{"formula": "α-alumina", "case": "defect pair of a substitutional N impurity at the O site and a substitutional C impurity at the Al site, q = -2, point group C1", "xc": "PBEsol at r²SCAN's lattice", "length of the defect's C-N bond [Å]": 1.235}
{"formula": "amorphous SiO2 with 4.1 Si-CH3 per nm²", "case": "C atom (bonded to 2 N, and to Si of the surface) of intact adsorbed 1,3-dimethylimidazol-2-ylidene, coverage 0.69 per nm²", "xc": "r²SCAN+rVV10", "remark": "one small patch, and a learned potential made the glass", "length of the C–N bond [Å]": 1.36, "bond length between adsorbate C and surface Si [Å]": 2.02, "height z (z = 0 at the top heavy atom of the adsorbate-free surface) [Å]": -1.8}
{"formula": "beta-silicon nitride", "case": "defect pair of a substitutional Hf impurity at the Si site and a substitutional C impurity at the Si site, defect charge -1, near-Cs geometry, strictly C1", "xc": "r²SCAN", "minimum C-N bond distance at the defect site [Å]": 1.379, "net integrated spin magnetization [μB]": 1}